Calculations on mullite-type Bi₂Al₄O₉ with r2SCAN meta-GGA yield a NN Al–O separation of 1.74 Å and a NN Bi–O separation of 2.15 Å. With HSE06 hybrid DFT, we obtain for Ca on La's site next to a vacancy of La in rhombohedral LaAlO3 in R-3c (remark: the host may rearrange around Ca_La–v_La(0)) a binding energy (Ca_{La}⁰ + V_{La}⁰ → (Ca_{La}-V_{La})⁰, energy released on pairing) of 1.25 eV. With r2SCAN+U, we obtain for the (010) surface plane of La₂MnGaO₆ in P2₁/c, #14 (terminated by 2 O over La) a depth of empty surface states below the conduction band minimum of 0.13 eV and a scalar surface stress ½ Tr f (positive if tensile) of 2.5 N/m. Calculations on K migration by the interstitial mechanism in GaP in F-43m (zinc-blende, charge +1) with HSE06 hybrid DFT yield an energy barrier for three-dimensional migration of 1.20 eV.